Q: What does LAK on r2SCAN geometries give for a Zn atom (bonded to 4 O; 2.89 Å from the defect) at an O vacancy (charge +2; the missing O was bonded to 1 In, 1 Ga and 2 Zn; nearest metals Ga at 2.2 Å, Zn at 2.2 Å, Zn at 2.3 Å, In at 2.5 Å and Zn at 2.9 Å) in amorphous In-Ga-Zn-O (In:Ga:Zn = 1:3:6) (remark: such values missed their lab check; a learned potential made the glass)?
A: The ⁶⁷Zn quadrupole coupling constant (C_Q) is -22.7 MHz.

Task: estimate the HSE06 on r2SCAN geometries result for a Zn atom (bonded to 4 O; 3.12 Å from the defect) at an O vacancy holding one H (charge -1; as H on metal; the missing O was bonded to 2 In, 1 Ga and 1 Zn; nearest metals In at 2.0 Å, In at 2.2 Å, Zn at 2.5 Å, Ga at 3.0 Å and Zn at 3.1 Å) in amorphous In-Ga-Zn-O (In:Ga:Zn = 2:1:3) (remark: such values missed their lab check; a learned potential made the glass; metals trap two of the electrons, and in HSE06 such forms are almost never as stable as charge +1).
Answer: ⁶⁷Zn quadrupole coupling constant (C_Q) 30.4 MHz

Q: What does DFT-r2SCAN give for a Zn atom (bonded to 4 O; to 5 O without the defect; 2.39 Å from the defect) at an O vacancy (charge 0; the missing O was bonded to 3 In and 2 Zn; nearest metals In at 1.5 Å, In at 2.3 Å, In at 2.4 Å, Zn at 2.4 Å and Zn at 2.5 Å) in amorphous In-Ga-Zn-O (In:Ga:Zn = 4:1:1) (remark: such values missed their lab check; a learned potential made the glass)?
A: The ⁶⁷Zn quadrupole coupling constant (C_Q) is 18.9 MHz and the asymmetry parameter η of the electric field gradient tensor is 0.57.

Task: estimate the LAK on r2SCAN geometries result for a Zn atom (bonded to 4 O; 3.73 Å from the defect) at an O vacancy (charge +2; the missing O was bonded to 2 In and 2 Zn; nearest metals Zn at 2.2 Å, In at 2.5 Å, Zn at 2.6 Å, In at 2.6 Å and Zn at 3.3 Å) in amorphous oxide of In and Zn in the atomic ratio 1:2 (remark: such values missed their lab check; a learned potential made the glass).
Answer: ⁶⁷Zn quadrupole coupling constant (C_Q) 12.4 MHz

Task: estimate the HSE06 on r2SCAN geometries result for a Zn atom (bonded to 3 O; to 4 O without the defect; 2.28 Å from the defect) at an O vacancy with one H 2.8 Å away (charge -1; as H on metal; the missing O was bonded to 1 Ga and 2 Zn; the metals nearest to the vacant site are Zn at 1.5 Å, Ga at 1.6 Å, Zn at 1.9 Å, Zn at 3.2 Å and Zn at 3.5 Å) in amorphous oxide of Ga and Zn in the atomic ratio 1:5 (remark: such values missed their lab check; a learned potential made the glass; metals trap two of the electrons, and in HSE06 such forms are almost never as stable as charge +1).
Answer: ⁶⁷Zn quadrupole coupling constant (C_Q) 46.5 MHz

Task: estimate the HSE06 on r2SCAN geometries result for a Zn atom (bonded to 4 O at 1.85 to 2.04 Å) in amorphous In-Zn oxide (In:Zn = 1:5) (defect-free, quenched sample 3) (remark: such values missed their lab check; a learned potential made the glass; the sign means little, as η is near 1).
Answer: ⁶⁷Zn quadrupole coupling constant (C_Q) -23.8 MHz

Task: estimate the DFT-r2SCAN result for a Zn atom (bonded to 3 O and 1 H; to 4 O without the defect; 1.84 Å from the defect) at an O vacancy holding one H (charge +1; as H on metal; the missing O was bonded to 2 Ga and 1 Zn; nearest metals Ga at 1.8 Å, Zn at 2.0 Å, Ga at 3.1 Å, Ga at 3.5 Å and Zn at 3.6 Å) in amorphous oxide of Ga and Zn in the atomic ratio 1:1 (remark: such values missed their lab check; a learned potential made the glass).
Answer: ⁶⁷Zn quadrupole coupling constant (C_Q) 22.6 MHz and asymmetry parameter η of the electric field gradient tensor 0.48

Q: What does HSE06 on r2SCAN geometries give for a Zn atom (bonded to 4 O; 2.63 Å from the defect) at interstitial H (charge +1; as a hydroxyl; nearest metals Ga at 2.5 Å, Zn at 2.6 Å, Ga at 3.2 Å, Zn at 3.3 Å and Ga at 3.3 Å) in amorphous Ga-Zn oxide (Ga:Zn = 2:1) (remark: such values missed their lab check; a learned potential made the glass; includes a lasting rearrangement of the glass)?
A: The ⁶⁷Zn quadrupole coupling constant (C_Q) is 33.9 MHz.

Q: What does LAK on r2SCAN geometries give for a Zn atom (bonded to 5 O; 3.30 Å from the defect) at an O vacancy (charge 0; the missing O was bonded to 2 Ga and 1 Zn; nearest metals Zn at 1.5 Å, Ga at 1.8 Å, Ga at 2.1 Å, Zn at 3.1 Å and Zn at 3.3 Å) in amorphous In-Ga-Zn-O (In:Ga:Zn = 1:1:2) (remark: such values missed their lab check; a learned potential made the glass; includes a lasting rearrangement of the glass)?
A: The ⁶⁷Zn quadrupole coupling constant (C_Q) is 27.7 MHz.

Q: What does HSE06 on r2SCAN geometries give for a Zn atom (with a share of the trapped electrons; neighbours O at 2.02, 2.06 and 2.10 Å; nearest metal Ga at 2.44 Å; 3.83 Å from the defect) at interstitial H (charge -1; as a hydroxyl; nearest metals Ga at 2.3 Å, Ga at 2.5 Å, Ga at 2.5 Å, Zn at 3.0 Å and Zn at 3.5 Å) in amorphous oxide of Ga and Zn in the atomic ratio 1:2 (remark: such values missed their lab check; a learned potential made the glass; metals trap two of the electrons, and in HSE06 such forms are almost never as stable as charge +1)?
A: The ⁶⁷Zn quadrupole coupling constant (C_Q) is 30.3 MHz and the asymmetry parameter η of the electric field gradient tensor is 0.42.

Q: What does HSE06 on r2SCAN geometries give for a Zn atom (bonded to 4 O at 1.91 to 2.06 Å) in amorphous In-Ga-Zn-O (In:Ga:Zn = 2:1:2) (pristine, quenched model 7) (remark: such values missed their lab check; a learned potential made the glass)?
A: The ⁶⁷Zn quadrupole coupling constant (C_Q) is 17.3 MHz.

Task: estimate the LAK on r2SCAN geometries result for a Zn atom (neighbours O at 1.92, 1.93, 1.97 and 1.99 Å; nearest metal Zn at 2.90 Å; 2.46 Å from the defect) at interstitial H (charge +1; as a hydroxyl; nearest metals Zn at 2.4 Å, Zn at 2.5 Å, Zn at 2.5 Å, Zn at 2.7 Å and In at 3.2 Å) in amorphous In-Ga-Zn oxide (In:Ga:Zn = 1:1:4) (remark: such values missed their lab check; a learned potential made the glass).
Answer: ⁶⁷Zn quadrupole coupling constant (C_Q) 15.3 MHz and asymmetry parameter η of the electric field gradient tensor 0.79

Task: estimate the LAK on r2SCAN geometries result for a Zn atom (neighbours O at 1.97, 1.99 and 2.05 Å; H at 1.64 Å; nearest metal Zn at 2.83 Å; 1.64 Å from the defect) at interstitial H (charge -1; as H on metal; nearest metals Zn at 1.6 Å, In at 2.0 Å, In at 3.3 Å, In at 3.3 Å and Zn at 3.4 Å) in amorphous In-Ga-Zn oxide (In:Ga:Zn = 5:1:6) (remark: such values missed their lab check; a learned potential made the glass; usually not the lowest form at this charge).
Answer: ⁶⁷Zn quadrupole coupling constant (C_Q) -16.2 MHz and asymmetry parameter η of the electric field gradient tensor 0.85

Task: estimate the HSE06 on r2SCAN geometries result for a Zn atom (bonded to 4 O at 1.97 to 2.15 Å) in amorphous oxide of In and Zn in the atomic ratio 1:1 (pristine, quenched model 6) (remark: such values missed their lab check; a learned potential made the glass).
Answer: ⁶⁷Zn quadrupole coupling constant (C_Q) 22.0 MHz

Q: What does LAK on r2SCAN geometries give for a Zn atom (bonded to 4 O; 3.39 Å from the defect) at an O vacancy (charge 0; the missing O was bonded to 4 Zn; nearest metals Zn at 1.2 Å, Zn at 1.5 Å, Zn at 2.6 Å, Zn at 3.0 Å and Zn at 3.0 Å) in amorphous oxide of In and Zn in the atomic ratio 1:3 (remark: such values missed their lab check; a learned potential made the glass; it may ionize in a larger cell; includes a lasting rearrangement of the glass)?
A: The ⁶⁷Zn quadrupole coupling constant (C_Q) is 15.0 MHz.

Task: estimate the DFT-r2SCAN result for a Zn atom (bonded to 4 O; 3.79 Å from the defect) at an O vacancy with one H 4.0 Å away (charge -1; as H on metal; the missing O was bonded to 1 In, 1 Ga and 1 Zn; the metals nearest to the vacant site are Ga at 1.4 Å, In at 1.7 Å, Zn at 2.2 Å, Zn at 3.3 Å and In at 3.5 Å) in amorphous-phase InGaZnO4 (remark: such values missed their lab check; a learned potential made the glass; metals trap two of the electrons, and in HSE06 such forms are almost never as stable as charge +1).
Answer: ⁶⁷Zn quadrupole coupling constant (C_Q) 17.5 MHz and asymmetry parameter η of the electric field gradient tensor 0.44